Calculated properties

Calculations on Ba2SrIn2As4 [C2/m, No. 12] with r²SCAN+rVV10 yield an In–As nearest-neighbor distance of 2.59 Å, a Sr–As nearest-neighbor distance of 3.15 Å and a Ba–As nearest-neighbor distance of 3.34 Å.
With r²SCAN+rVV10, we obtain for CsRaTaS4 [P2_1/m, No. 11] a Ta–S nearest-neighbor distance of 2.26 Å, a Ra–S nearest-neighbor distance of 3.25 Å and a Cs–S nearest-neighbor distance of 3.57 Å.
Calculations on Ti2CO [R3m, No. 160] with r²SCAN yield a Ti–C nearest-neighbor distance of 2.06 Å and a Ti–O nearest-neighbor distance of 2.21 Å.
Calculations on PbTaSe2 [P-6m2, No. 187] with r²SCAN yield a Ta–Se nearest-neighbor distance of 2.60 Å and a nearest-neighbour spacing d(Pb–Pb) of 3.47 Å.
With r²SCAN+rVV10, we obtain for Pt2SnTe3 [P-3m1, No. 164] a Pt–Te nearest-neighbor distance of 2.66 Å and a Pt–Sn nearest-neighbor distance of 2.77 Å.
With r²SCAN+rVV10, we obtain for La2YZnTe5 [Cmc2_1, No. 36] a Zn–Te nearest-neighbor distance of 2.58 Å, an Y–Te nearest-neighbor distance of 3.05 Å and a La–Te nearest-neighbor distance of 3.26 Å.
With r²SCAN, we obtain for CaMg2NpO6 [R3] a Mg–O nearest-neighbor distance of 2.04 Å, a Np–O nearest-neighbor distance of 2.06 Å and a Ca–O nearest-neighbor distance of 2.27 Å.
With r²SCAN, we obtain for Sc3Au4Ge2 [P-62m, No. 189] an Au–Ge nearest-neighbor distance of 2.56 Å, a nearest-neighbour spacing d(Au–Au) of 2.77 Å and a Sc–Au nearest-neighbor distance of 2.85 Å.
Calculations on SrInSnBi [Pmmm, No. 47] with r²SCAN+rVV10 yield an In–Sn nearest-neighbor distance of 3.43 Å and a Sr–Bi nearest-neighbor distance of 3.43 Å.
With r²SCAN, we obtain for KNa2NpF6 [R3] a Na–F nearest-neighbor distance of 2.23 Å, a Np–F nearest-neighbor distance of 2.31 Å and a K–F nearest-neighbor distance of 2.61 Å.
Calculations on ScTiSnN [P6_3mc, No. 186] with r²SCAN yield a Ti–N nearest-neighbor distance of 2.14 Å, a Sc–N nearest-neighbor distance of 2.20 Å and a Ti–Sn nearest-neighbor distance of 2.94 Å.
With r²SCAN+rVV10, we obtain for Ba2AlSbTe5 [Cmc21] an Al–Te nearest-neighbor distance of 2.59 Å, a Sb–Te nearest-neighbor distance of 2.87 Å and a Ba–Te nearest-neighbor distance of 3.44 Å.